Q: What does r²SCAN give for Nb7B4C4 in Immm, orthorhombic (r2SCAN-relaxed structure, a < b < c)?
A: The average Fermi velocity is 5.92 ×10⁵ m/s.